1. intermetallic HfVAu₄ in P4/mmm, (1 0 1)-oriented surface, 12.8 Å thick film: HSE06 average DOS within approximately ±0.2 eV of the Fermi level 0.354 states/eV per atom, electron spin polarization in an energy window around EF -1.22 %, maximum local spin moment 2.597 Bohr magnetons
2. ε-iron monosilicide, (0 0 1)-oriented surface, 8.8 Å thick film: r²SCAN+rVV10 net magnetization 0.74 μB/atom